First-principles data

crystal & symmetry & functional & result & measured \\
\hline
tetragonal Pt11CuO16 & No. 121 & r2SCAN & density 11.83 g/cm³; energy above competing phases 28 meV/atom; cohesive energy 4.56 eV/atom; states at Fermi level 0.61 per eV per atom & - \\
orthorhombic rubidium carbonate (Rb2CO3) & No. 63 & r2SCAN & calculated band gap 2.94 eV & - \\
orthorhombic Y(OH)S·H2O & No. 25 & r²SCAN+rVV10 & net moment 0.00 μB per atom & - \\
tetragonal MgScCsSb2 & No. 119 & HSE06 & calculated least direct gap 1.94 eV & - \\
FeThBr6 & P-1 & r²SCAN+U & energy of formation -1.49 eV per atom & - \\
hexagonal NiMoP2 & No. 194 & PBE & density 6.63 g/cm³; energy above competing phases -21 meV/atom; cohesive energy 5.11 eV/atom; states at Fermi level 0.29 per eV per atom & - \\
tetragonal cesium tetraiodoaluminate (CsAlI4) & No. 141 & r²SCAN+rVV10 & volume 52.4 Å³ per atom & - \\
tetragonal tungsten(VI) oxytetrachloride (WOCl4) & No. 79 & r2SCAN & energy of formation -1.39 eV per atom & formation enthalpy -671.11 kJ/mol (single crystal, 298.15 K, solution calorimetry) \\